Simulation summary

Task: estimate the r2SCAN with spin-orbit coupling result for MoSeS [P-6m2, hexagonal] (temperature: 300, doping: 20).
Answer: conductivity mass with 10²⁰ electrons per cm³ at 300 K 0.65 mₑ, peak power factor with electrons at 300 K for 10 fs 8.4 μW/(cm K²), peak power factor with electrons at 300 K for 10 fs along the best axis 12.6 μW/(cm K²), conductivity mass with 10²⁰ holes per cm³ at 300 K 1.07 mₑ, peak power factor with holes at 300 K for 10 fs 6.5 μW/(cm K²) and peak power factor with holes at 300 K for 10 fs along the best axis 8.5 μW/(cm K²)